Computed values

amorphous InGaZnO4 cooled from the melt at 270 K/ps, O atom (bonded to 2 In, 1 Ga and 1 Zn at 1.89 to 2.35 Å), sample 3, generated by quenching, no defect introduced | r²SCAN with semicore states (remark: such values missed their lab check; a learned potential made the glass; the sign means little, as η is near 1) | NQCC C_Q for ¹⁷O 3.07 MHz
methylated amorphous SiO2 with 2.8 × 10¹⁴ Si-CH3/cm² and 1.4 × 10¹⁴ OH/cm² (SiOCH model), reaction [C4H12NSi]* + Ru(tmm)(CO)3 → [C4H12NSi]Ru(tmm)(CO)2* + CO (Ru(tmm)(CO)3 = tricarbonyl(trimethylenemethane)ruthenium) at a full inhibitor layer of bis(dimethylamino)dimethylsilane (bound by SiMe2(NMe2)2 + H* → SiC4H12N* + C2H7N; 0.7 per nm²), 1.45 nm² supercell, gas pressure 10 Pa | transition-state theory on r²SCAN+rVV10 (remark: not checked against measurements; an unconfirmed saddle; one patch of a glass that a learned potential made; the slab may have a lower form; with estimated vibrations) | Arrhenius activation energy for reaction from the adsorbed state (250 °C) 1.93 eV | log10 of the forward prefactor in s⁻¹ at 250 °C, with the adsorbed state as the initial state 13.1 | base-10 logarithm of the unimolecular rate constant from the adsorbed state in s⁻¹ at 250 °C -5.5 | decadic logarithm of the reverse reaction rate constant, k in s⁻¹, at 250 °C 5.2 | log10 of the fraction of impinging molecules that react at 250 °C -18.5